With HSE06-D3(BJ)//r2SCAN+rVV10 with a ωB97M-V cluster correction, we obtain for the etch step (*O)2SiF2 + HCl(g) + NH3(g) → (*O)SiClF2 + *OH + NH3(g) (HCl breaking the Si-O back bond, with NH3 as the proton's relay; once the site has reacted with 1 HF) on hydroxylated α-cristobalite SiO₂(101) (4.9 OH/nm², single silanols) (lateral cell size: 1.63 nm²) (remark: r2SCAN+rVV10 missed its lab check on barriers; a higher saddle may lie on the way; the saddle covers only a later part of the step; the saddle covers only part of the step) an energy barrier for the back reaction from the adsorbed product complex of 0.08 eV. With r2SCAN+rVV10, we obtain for the etch step (*N)3Si(NH2) + HCl(g) → (*N)3SiCl + NH3(g) (HCl replacing NH2) on Si₃N₄ (amorphous, surface NH₂: 4.3 nm⁻², surface NH: 4.3 nm⁻²) (initial d(Si-N) = 1.73, 1.73, 1.79, 1.79 Å at the reacting Si, 1.73 Å bond broken, cell area 1.16 nm²) (remark: this method missed its lab check on barriers; a higher saddle may lie on the way; its edge-sharing tetrahedra may be unusually reactive; one patch of a glass that a learned potential made; one site of one small amorphous model; the saddle covers only a later part of the step; the saddle covers only part of the step; the surface is metastable, as it has a lower form) an energy barrier for the back reaction from the adsorbed product complex of 0.84 eV. With RPBE//r2SCAN+rVV10, we obtain for the reaction C2H5* + H* → C2H6(g) (recombinative desorption) at two neighbouring top atoms (In-C2H5 and In-H) on H/InN(0001), with the reaction site excluded from the H coverage (fractional H surface coverage 0.75, slab supercell with 1.30 nm² surface area per side) (remark: r2SCAN+rVV10 missed its lab check on barriers; its electronic state is in doubt) a reverse barrier height with respect to the products in their adsorbed state of 1.73 eV. Calculations on an As dangling bond (backed by one As, one Ga and one In) near the interface of Al2O3 on As-terminated In0.5Ga0.5As(001) (1.4 Å into the In0.5Ga0.5As from interface 2, the lower As-terminated (001) face of In0.5Ga0.5As against Al2O3, total charge 0, reaction: As-H + H2O → As-OH + H2) with RPBE (remark: one path at one site in one model; an end point may not be fully relaxed; may include a change elsewhere in the stack; more than one step, with one saddle converged; not checked against measurements) yield a barrier height for the reverse reaction of 0.48 eV. Calculations on the etch step *Zn + *SH + HF(g) + H2O(g) → *Zn-F + H2O(g) + H2S(g) (HF turning SH into H2S, with H2O as the proton's relay) on zinc-blende ZnS(110) with one H₂S per top-layer Zn, one third dissociated into SH and H (in-plane supercell area: 1.22 nm2) with HSE06-D3(BJ)//r2SCAN+rVV10 (remark: not checked against measurements; a lower path may exist; the product is barely a minimum; the reference surface relaxed to a lower form) yield an energy barrier of the back reaction from the adsorbed products of 0.00 eV. Calculations on the etch step HF(g) → F (on 1 Zr) + H (on 1 O), with the surface's Zr-F and Zr-F formed, and O-Zr and Zr-F parted (HF splitting its H-F bond, starting over Zr and O) on fluorinated monoclinic-phase ZrO₂(1̄11), surface F density 18.0 nm⁻² (lateral cell size: 1.33 nm²) with r2SCAN+rVV10 (remark: not checked against measurements; a higher saddle may lie on the way; the saddle covers only a later part of the step; the saddle covers only part of the step; the surface is metastable, as it has a lower form) yield an energy barrier for the reverse reaction of 0.24 eV. Calculations on the reaction N-H* + SiH2(NEt2)2 → N-SiH2(NEt2)* + HNEt2 (first ligand exchange) on TiN(111), with a full layer of NH in the places of the next N (0.93 nm² cell) with r2SCAN+rVV10 (remark: this method missed its lab check on barriers; a higher saddle may lie on the way; crowded by its periodic images; the by-product is still bonded) yield a reverse barrier height with respect to the products in their adsorbed state of 0.14 eV. Calculations on a Si dangling bond (backed by one Ge, one O and one Si) near the interface of HfO2/SiO2 on Si0.5Ge0.5(001) strained to Si (0.4 Å into the Si0.5Ge0.5 from interface 4, the lower (001) face of Si0.5Ge0.5 against SiO2, total charge 0, reaction: Si-H + H′2 → Si-H′ + HH′) with HISS (remark: one path at one site in one model; the products have a lower arrangement; the same calculation in HSE06 missed its lab check) yield a barrier height for the reverse reaction of 1.84 eV and a ΔE = E_final − E_initial of 0.63 eV.